Simulation summary

Crystal; Case; Theory; Remark; Estimated outward kinetic energy of the ejected HfClO2 after a recoil of 20.46 eV [eV]; Estimated outward kinetic energy of the ejected HfClO2 after a recoil of 21 eV [eV]; Estimated outward kinetic energy of the ejected HfClO2 after a recoil of 29.05 eV [eV]
initially bare amorphous HfO2, with O replaced by 2 Cl at 0.8 per nm²; recoil ejection of HfCl from the surface, kick along the outward normal to the group HfCl as a whole with ligands that it shared with its neighbours, which has 5 Hf-O and 1 Cl-Hf bonds to the surface and whose Hf lies 1.50 Å below the highest atom, 1.19 nm² cell at 0 K; r²SCAN molecular dynamics; "not checked against measurements; a learned potential made the glass"; 0.23; 0.63; 10.20